wurtzite GaN with Li on 8.33% of the cation sites and Si on 16.7% of the cation sites, stress-free, one quasi-random Ga36Si8Li4N48 cell
functional: HSE06
remark: not checked against measurements
low-frequency dielectric constant for E ⊥ c, clamped cell: 9.44
static dielectric tensor component ε33 at fixed strain: 10.11

amorphous Ga-Zn-O with Ga:Zn = 2:1, Ga atom (neighbours O at 1.82, 1.84 and 1.93 Å; H at 1.60 Å; nearest metal Ga at 2.71 Å; 1.6 Å from the defect) at an O vacancy holding one H (charge 0; as H on metal; the missing O was bonded to 3 Ga; nearest metals Ga at 1.6 Å, Ga at 2.1 Å, Ga at 2.1 Å, Zn at 3.4 Å and Ga at 3.5 Å)
functional: r2SCAN
remark: a learned potential made the glass; this form is never the stable one in HSE06
s-channel spin population in the atom's projector augmented-wave sphere: 0.039 electrons
p-orbital spin population in the atom's PAW sphere: 0.043 electrons
l = 2 spin population in the atom's PAW augmentation sphere: 0.004 electrons

ZrN (Fm-3m), Zn migration by the vacancy mechanism, on N's site, paired with a vacancy of N
functional: PBEsol on r²SCAN geometries
remark: the same calculation in r2SCAN missed its lab check
activation energy of diffusion at a fixed vacancy concentration: 2.91 eV

pristine W(100), one impact of a neutral 8 eV He atom, incident along the normal, on a line that passes 1.81 Å from W at the top and 1.89 Å from W at the top, slab at 0 K, depths below the host's highest atom, negative above it
functional: r²SCAN molecular dynamics
remark: one trajectory, not a mean
instantaneous slab kinetic energy (t = 26.5 fs): 0.23 eV
instantaneous slab kinetic energy (t = 33.8 fs): 0.58 eV
instantaneous slab kinetic energy (t = 45.9 fs): 1.12 eV
instantaneous slab kinetic energy (t = 55.9 fs): 1.01 eV
instantaneous slab kinetic energy (t = 60 fs): 0.86 eV
instantaneous slab kinetic energy (t = 67.7 fs): 0.57 eV

atomic carbon incorporated interstitially just below the (100)-oriented Ir surface, 1.7 C atoms/nm², most stable site up to 2.15 Å deep
functional: BEEF-vdW on rescaled rev-vdW-DF2 geometries
remark: the same calculation in rev-vdW-DF2 missed its lab check on pure metals; the real surface reconstructs, unlike this one
absorption energy (C referenced to gas-phase CH₄ − 2 H₂, negative = exothermic): 3.39 eV
ΔE vs. C(ads): 2.35 eV

β-silicon nitride, Cr at the Si position (Cr_{Si})
functional: DD-RSH-CAM
remark: this method missed its lab check
highest stable charge state: 1 e
lowest stable charge state: -2 e

atomic H on H-precovered Mo(110) (10.7 H/nm²), 1.12 nm² cell
functional: optB88-vdW//rev-vdW-DF2
remark: the same calculation in rev-vdW-DF2 missed its lab check on clean surfaces
ΔEf (vs. H₂(g)): -0.60 eV
ΔE_ads relative to the clean surface (positive = weaker adsorption): 0.08 eV

adsorbed MoOBr₃ on silicon-terminated MoSi₂(10-11) (hexagonal polymorph)
functional: rev-vdW-DF2
remark: this method missed its lab check; the surface itself rearranges; some starts fell apart, so it may be short-lived
ΔE_ads (negative for stable adsorption): -3.44 eV
formation energy taking Mo(s), HBr(g), H₂O(g) and H₂(g) as the reference states: -4.12 eV